DFT results

Calculations on Ca2PtAu (space group Amm2) (-1.2% uniaxial strain along [100]) with PBEsol yield a lowest optical phonon at the zone centre (negative if imaginary) of 66.77 cm⁻¹.
With PBEsol, we obtain for antiperovskite Cu4N (space group #221) a lowest optical phonon at the zone centre (negative if imaginary) of 80.67 cm⁻¹.
With LDA, we obtain for carbon diselenide (space group #136) (at a pressure of 3 GPa) a lowest optical phonon at the zone centre (negative if imaginary) of 37.09 cm⁻¹.
With PBEsol, we obtain for MnCo2PtNi4 (space group P4/mmm) a lowest optical phonon at the zone centre (negative if imaginary) of 124.2 cm⁻¹.
Calculations on TiMnIrGe (space group #216) with PBEsol yield a lowest optical phonon at the zone centre (negative if imaginary) of 201.6 cm⁻¹.
With rev-vdW-DF2, we obtain for KSbCl4 (space group #12) a lowest optical phonon at the zone centre (negative if imaginary) of -85.09 cm⁻¹.
Calculations on Cs2LiNF6 (space group #225) with r2SCAN yield a lowest optical phonon at the zone centre (negative if imaginary) of -364.9 cm⁻¹.
Calculations on α-niobium dioxide (at a pressure of 3 GPa) with HSE06 yield a lowest optical phonon at the zone centre (negative if imaginary) of 73.34 cm⁻¹.
With PBEsol, we obtain for MgSc2Te4 (space group #40) a lowest optical phonon at the zone centre (negative if imaginary) of 17.55 cm⁻¹.
Calculations on CdAl2O4 (space group R3m) with r²SCAN+D3(BJ) yield a lowest optical phonon at the zone centre (negative if imaginary) of 35.41 cm⁻¹, a mean electronic relative permittivity of 3.457, a long-wavelength refractive index (mean over directions) of 1.859 and a birefringence (extraordinary less ordinary index) of 0.034.
Calculations on Cu3ClI2 (space group Imm2) with r2SCAN yield a lowest optical phonon at the zone centre (negative if imaginary) of 40.43 cm⁻¹.
With PET-OMat-S (machine-learned potential), we obtain for RhCuIn3 (space group I4mm) a lowest optical phonon at the zone centre (negative if imaginary) of 17.51 cm⁻¹.
Calculations on Mn2Ga2Se5 (space group #164) with LDA (remark: not the ground state) yield a lowest optical phonon at the zone centre (negative if imaginary) of 29.64 cm⁻¹.
Calculations on GaAlPAs (space group Pmm2) (+2.25% biaxial strain in the (100) plane) with LDA yield a lowest optical phonon at the zone centre (negative if imaginary) of 98.72 cm⁻¹.
Calculations on YLuIn2Al4 (space group #123) with r2SCAN yield a lowest optical phonon at the zone centre (negative if imaginary) of 84.12 cm⁻¹.
Calculations on Sc3Rh2Pt (space group #123) with HSE06 yield a lowest optical phonon at the zone centre (negative if imaginary) of 83.61 cm⁻¹.
With MACE-MPA-0 (machine-learned potential), we obtain for Cr7Si (space group Pm-3) a lowest optical phonon at the zone centre (negative if imaginary) of 158.8 cm⁻¹.
Calculations on LiZrRhSi (space group #216) with HSEsol yield a lowest optical phonon at the zone centre (negative if imaginary) of 220.2 cm⁻¹.
With LDA, we obtain for palladium sulfide (space group #194) ((0001) biaxial strain, ε = -1%) a lowest optical phonon at the zone centre (negative if imaginary) of 103.0 cm⁻¹.
Calculations on Pb2CdSnSe4 (space group #166) with SevenNet-l3i5 (machine-learned potential) yield a lowest optical phonon at the zone centre (negative if imaginary) of 32.72 cm⁻¹.
With PET-OMat-S (machine-learned potential), we obtain for ordered Ga1.5Al1.5N2P (space group #156) a lowest optical phonon at the zone centre (negative if imaginary) of 62.01 cm⁻¹.
With PBEsol, we obtain for Sn5SSe4 (space group C2/m) a lowest optical phonon at the zone centre (negative if imaginary) of 29.87 cm⁻¹.
Calculations on InAgTeSe (space group #10) with PET-MAD-S 1.6 (machine-learned potential) yield a lowest optical phonon at the zone centre (negative if imaginary) of -25.56 cm⁻¹.
Calculations on Ti2Al3Ir3 (space group #166) with PBEsol yield a lowest optical phonon at the zone centre (negative if imaginary) of 85.45 cm⁻¹.
With PBEsol, we obtain for Nb5Au3 (space group #123) a lowest optical phonon at the zone centre (negative if imaginary) of 41.40 cm⁻¹.
With SevenNet-l3i5 (machine-learned potential), we obtain for K6AsBi (space group #187) a lowest optical phonon at the zone centre (negative if imaginary) of 20.16 cm⁻¹.
With PET-OMat-S (machine-learned potential), we obtain for MnFe3Ge4 (space group R3) a lowest optical phonon at the zone centre (negative if imaginary) of 116.0 cm⁻¹.
With SevenNet-0 (machine-learned potential), we obtain for Hg3Mn3Se2Te4 (space group #156) a lowest optical phonon at the zone centre (negative if imaginary) of 12.26 cm⁻¹.
Calculations on HfSiGe2O8 (space group C2/m) with MACE-MPA-0 (machine-learned potential) yield a lowest optical phonon at the zone centre (negative if imaginary) of 96.95 cm⁻¹.
With PBEsol, we obtain for V3C2 (space group #63) a lowest optical phonon at the zone centre (negative if imaginary) of 193.4 cm⁻¹.
Calculations on BaTa2As2O11 (space group #166) with PBEsol yield a lowest optical phonon at the zone centre (negative if imaginary) of -72.82 cm⁻¹, a mean electronic relative permittivity of 4.005, a long-wavelength refractive index (mean over directions) of 2.001 and a birefringence (extraordinary less ordinary index) of -0.109.
Calculations on CsAgZnSe2 (space group Cmme) with PBEsol yield a lowest optical phonon at the zone centre (negative if imaginary) of 23.25 cm⁻¹.